[HSE06] rhombohedral InAlAs₂ (space group R3m), As-on-Al antisite defect: charge-state transition level (+2/+1) referenced to the VBM = 0.21 eV, charge-state transition level (+2/+1) under the CBM = 1.17 eV, charge-state transition level (+1/0) referenced to the VBM = 0.59 eV, charge-state transition level (+1/0) under the CBM = 0.80 eV
[HSE06] Al2TeSe2 (space group I41md), Te on Se's site: charge-state transition level (0/−2) referenced to the VBM = 3.14 eV, charge-state transition level (0/−2) under the CBM = 0.15 eV